Computed values

When TaSn<sub>2</sub>S<sub>6</sub> [C2/m, monoclinic] is calculated with rVV10, the compression modulus is 36 GPa. We ran r²SCAN+D4 on the (010) face of BaCu<sub>2</sub>Al [Pmmn, orthorhombic] (13.9 Å slab) (remark: doubtful) and found that its density of states within about 0.2 eV of the Fermi energy is 0.550 states/eV per atom. When the Y<sub>La</sub> defect in La<sub>2</sub>Cu<sub>2</sub>O<sub>5</sub> [Pbam, orthorhombic] (1 out of 8) is calculated with AM05 (remark: doubtful: it includes the strain energy of another functional's geometry), the ΔE<sub>sub</sub> is 0.2 eV. We ran r²SCAN on the V<sub>Y</sub><sup>0</sup> defect (next to 2 Se and 4 Si) in Y<sub>2</sub>SiSe [P4/mmm, tetragonal] (32-atom host supercell, chemical potentials taken from the elemental phases) and found that its energy of formation is 5.3 eV.